Calculated properties

## LiHoSe2 (R-3m)
r2SCAN meta-GGA results
bulk modulus: 45 GPa

## NaEr4Ge4 (Pnma, #62)
r2SCAN meta-GGA results
bulk modulus: 76 GPa

## HfCuSiAs (P4/nmm, #129)
DFT (PBEsol) results
bulk modulus: 142 GPa

## NaAuGe (Pnma)
r2SCAN meta-GGA results
bulk modulus: 60 GPa

## ScAu4In (C2/m, #12)
r2SCAN meta-GGA results
bulk modulus: 116 GPa

## CaV3O8 (P-1, #2)
r2SCAN+U results
bulk modulus: 79 GPa

## Mn2Al (I4/mmm, #139)
r2SCAN meta-GGA results
bulk modulus: 87 GPa

## RbSb2Se4 (P-1, #2)
r2SCAN+rVV10 results
bulk modulus: 22 GPa

## In5SnSb3Te (P1, #1)
r2SCAN+rVV10 results
bulk modulus: 43 GPa

## HfAg3 (P4/nmm, #129)
r2SCAN meta-GGA results
bulk modulus: 103 GPa

## Ca4Al6CrO16 (I-4)
r2SCAN meta-GGA results
bulk modulus: 79 GPa

## NiGeSb (P21/c, #14)
r2SCAN+rVV10 results
bulk modulus: 111 GPa

## LiAlTiO4 (P4322, #95)
r2SCAN+U+rVV10 results
bulk modulus: 156 GPa

## Y2ZrO5 (Cmcm, #63)
r2SCAN meta-GGA results
bulk modulus: 150 GPa

## LuCrO4 (I41/amd, #141)
r2SCAN+U results
bulk modulus: 149 GPa

## CuIn2Se4 (I-4, #82)
r2SCAN+rVV10 results
bulk modulus: 39 GPa